PBEsol on HSE06 geometries run on baddeleyite (zirconia), Nb_Zr-v_O pair, charge -1, spin 1, on the O site with 4 Zr at a mean 2.21 Å, about C1 symmetry, nucleus: Zr with 6 O at 2.08 to 2.20 Å, 3.31 Å from the atom with the most spin (remark: hardly checked against measurements for such a metal; the isotropic part lacks core polarization) finished: axial ⁹¹Zr hyperfine coupling b (A∥ = a + 2b) = 1.53 MHz